DFT results

At the SevenNet-l3i5 (machine-learned potential) level, a neutral As vacancy (site 2 of 3) in Ba2MgCu3As4 [P-4m2] (30-atom cell, from the pure elements) shows a formation energy of 0.53 eV.
According to DFT-HSE06, the (001) surface of HfTa5Mo6 [Immm] (6.8 Å film) has a calculated electronic band gap of 0.00 eV.
At the SevenNet-l3i5 (machine-learned potential) level, Ag5In [R32] shows a B$_{0}$ of 83 GPa.
According to DFT-PBEsol, Sn substituting for In (4-fold site) in ScIn$_{2}$S$_{4}$ [Imma] (substituted fraction x = 1/8) has a density of electronic states g(E) within roughly 0.4 eV on either side of the Fermi level of 0.342 states/eV per atom.
According to DFT-r2SCAN, Cd substituting for Ga in ScPtGa [P31m] (substituted fraction x = 1/9) has a lattice parameter a of 7.230 Å, a c-axis lattice parameter of 3.482 Å, an average of the 10 shortest interatomic distances from the doping site of 2.960 Å and a ΔV/V (per-atom volumes) of 1.230 %.
According to DFT-HSE06, a neutral missing N atom in KAg$_{3}$CdC$_{6}$N$_{6}$ [P312] (relative to the pure elements, supercell of 34 atoms) (remark: doubtful: it includes the strain energy of another functional's geometry) has a formation energy of 5.79 eV.
According to MACE-MPA-0 (machine-learned potential), Fe$_{8}$Co$_{4}$SiGe$_{3}$ [P$\bar{4}$3m] has a B$_{0}$ of 211 GPa.
At the MACE-MPA-0 (machine-learned potential) level, NaCuC$_{2}$ [P4/mmm] shows a C$_{44}$ of 5.60 GPa and a Poisson's ratio (Hill) of 0.273.
According to DFT-PBEsol, YSc$_{4}$AlN$_{6}$(100) surface [C2/m] (9.5 Å thick) (remark: doubtful: the cell's symmetry or starting geometry may have kept it from a lower structure) has a γ$_{surf}$ of 2.72 J/m2.
According to DFT-HSE06, In$_{5}$NP$_{2}$As$_{2}$(010) surface [Cm] (8.2 Å thick) has an ionization potential (IP) of 5.52 eV.
According to DFT-HSE06, Cl substituting for O (next to 2 Cd, 2 Mg and 2 Zn) in MgCdZn$_{2}$O$_{4}$ [Cmmm] (substituted fraction x = 1/16) has a calculated largest E$_{g}$ near the Fermi energy of 2.057 eV and a calculated gap between the highest occupied and lowest unoccupied levels of 0.000 eV.
At the DFT-r2SCAN level, In$_{2}$S$_{3}$ [Cc] shows a strong-absorption edge at α = 10 × 10⁴ cm⁻¹ of 3.201 eV, a reflectivity at 589 nm of 20.52 %, an index of refraction at 589 nm of 2.656, an imaginary refractive index (589 nm) of 0.020, an index of refraction at 193 nm of 2.197 and an imaginary refractive index (193 nm) of 1.784. Experiment gives In2S3 (γ, P-3m1) a refractive index of 2.84 (300 K, Sb-doped).